[r²SCAN] Nb4GeB (P4/mcc): formation energy = -0.52 eV per atom
[r²SCAN] CrH₈Na₆ (Fm3̄m, cubic): formation energy = -0.23 eV per atom
[r²SCAN] Ru₂Sn₂Zn₃ (Pnma, orthorhombic): formation energy = -0.19 eV per atom
[r²SCAN] Cu₂MgSr (Pmmn, orthorhombic): formation energy = -0.03 eV per atom
[r²SCAN] AgCoS₂ (R3m, rhombohedral): formation energy = -0.36 eV per atom
[r²SCAN] CeCuAl3 (I4mm): formation energy = -0.49 eV per atom
[r²SCAN] AgBaIn₂Sn (I4mm, tetragonal): formation energy = -0.50 eV per atom
[r²SCAN] GaInLa₆ (P4/mmm, tetragonal): formation energy = -0.34 eV per atom
[r²SCAN] GeSn (P6₃mc, hexagonal): formation energy = 0.05 eV per atom
[r²SCAN+rVV10] Ag₂Cl₈NaTh (P2/m, monoclinic): formation energy = -1.63 eV per atom
[r²SCAN+rVV10] AgBiBr₆Pb (P3̄1c, trigonal): formation energy = -0.79 eV per atom
[r²SCAN] AuIn₃Sr₂ (Fmmm, orthorhombic): formation energy = -0.63 eV per atom
[r²SCAN] BBi₂Zr₆ (P6̄2m, hexagonal): formation energy = -0.48 eV per atom
[r²SCAN] LaMoOP (P4/nmm, tetragonal): formation energy = -2.06 eV per atom
[r²SCAN+U] Be₂CrF₈Rb (R3̄, rhombohedral): formation energy = -3.31 eV per atom
[r²SCAN] La2IrAuGa (P21/m): formation energy = -0.81 eV per atom
[r²SCAN] BiF₆Y (Fm3̄m, cubic): formation energy = -3.43 eV per atom
[r²SCAN+U] Ba₂FeO₅Y (Cmc2₁, orthorhombic): formation energy = -2.88 eV per atom
[r²SCAN] O₆Rb₂Sr₂Te (C2/m, monoclinic): formation energy = -2.10 eV per atom
[r²SCAN+rVV10] Bi₂ScSr₂ (Ibam, orthorhombic): formation energy = -0.94 eV per atom
[r²SCAN+rVV10] Au2SeCl2 (P-1): formation energy = -0.33 eV per atom
[r²SCAN] NiS₅Sr₂Ta (P2₁, monoclinic): formation energy = -1.54 eV per atom
[r²SCAN] GeSc₆Se₅ (C2/m, monoclinic): formation energy = -1.72 eV per atom
[r²SCAN] Ag₂Ba₈Pt (C2/m, monoclinic): formation energy = -0.28 eV per atom